Calculated properties

| Formula | Space group | System | Theory | Surface energy σ [J m⁻²] |
|---|---|---|---|---|
| (110) Al₈Mn₄Tb surface | I4/mmm | outermost layer a half-occupied layer of Mn, subsurface 2 Al | r2SCAN meta-GGA | 1.77 |